DFT results

formula; case; functional; remark; charge state with minimum formation energy at the Si0.25Ge0.75 VBM [e]; stable charge q at the Si0.25Ge0.75 conduction-band edge Fermi level position [e]
Ge dangling bond (backed by two Si and one Ge) with B in place of the Ge near the interface of SiO2 on relaxed Si0.25Ge0.75(001); 1.4 Å from interface 1 on the Si0.25Ge0.75 side; r2SCAN meta-GGA; "one site in one model; shallow levels aren't counted"; 0.00; -1